{"compound": "zinc bromide (ZnBr2)", "system": "neutral Zn vacancy defect (VZn) in a sheet, simulation box of 36 atoms", "method": "HSE", "EA [eV]": 5.30}
{"compound": "half-Heusler TiNiSb(110) slab", "system": "12.5 Å thick", "method": "vdW-DF-C09", "density of electronic states g(E) within roughly 0.2 eV on either side of the Fermi level [states/eV per atom]": 0.729}
{"compound": "MgMnC2O6", "space_group": "R-3", "method": "PBEsol+SOC", "max. atomic spin moment ms [μ_B]": 4.505, "largest single-atom μ_orb (magnitude) [μ_B]": 0.000}
{"compound": "LiNbO3-type magnesium titanate", "space_group": "R3c, #161", "system": "Br-on-O substitution (BrO), substituted fraction x = 1/24", "method": "optB88-vdW", "remark": "doubtful: it includes the strain energy of another functional's geometry", "energy of substitution [eV]": 6.12}
{"compound": "LaTi2Ga4", "space_group": "I4/mmm", "method": "PET-MAD-S 1.6 (machine-learned potential)", "cell volume per atom [Å³ per atom]": 18.6}
{"compound": "LaYSeS(11-20) slab", "space_group": "R3m, #160", "system": "16.1 Å thick", "method": "LDA", "WF [eV]": 2.90}
{"compound": "SrRu2Ge2(100) slab", "space_group": "I4/mmm, #139", "system": "8.6 Å thick", "method": "LDA", "calculated electronic band gap [eV]": 0.00}
{"compound": "ordered Cs0.5K0.5CdP", "space_group": "P-3m1, #164", "method": "r²SCAN", "electron effective mass m* [m0]": 0.08}
{"compound": "α-OsP4", "space_group": "P21/c", "system": "(010) surface, 4.7 Å film", "method": "MVS", "ionization potential [eV]": 5.70}
{"compound": "Hf2Nb2C3(001) slab", "space_group": "C2/m, #12", "system": "16.0 Å thick", "method": "HSE", "WF [eV]": 3.60}
{"compound": "MoSi2-type Ti2Pd", "system": "Na-on-Ti substitution (NaTi), substituted fraction x = 1/18", "method": "r2SCAN+SOC", "density of electronic states g(E) within roughly 0.4 eV on either side of the Fermi level [states/eV per atom]": 0.799}
{"compound": "YMnC2", "space_group": "P63/mmc, #194", "method": "HISS", "net magnetization [μ_B/atom]": 0.82}
{"compound": "Sc2MoAl3", "space_group": "R-3m, #166", "system": "Nb-on-Sc substitution (NbSc), substituted fraction x = 1/16", "method": "GGA-PBEsol", "density of electronic states g(E) within roughly 0.4 eV on either side of the Fermi level [states/eV per atom]": 0.730}
{"compound": "NiPtO4", "space_group": "P2/m, #10", "method": "vdW-DF-C09", "mixing energy relative to NiO2 and PtO2 in the P-3m1 structure [meV/atom]": 24.09}
{"compound": "Sr4Ag4Te3SBr4", "space_group": "I4mm, #107", "method": "GGA-PBEsol", "heat of formation [eV per atom]": -1.25}
{"compound": "Co3PdNi2(101) slab", "space_group": "P4/mmm, #123", "system": "7.3 Å thick", "method": "PET-OMat-S (machine-learned potential)", "surface formation energy [J/m^2]": 2.11}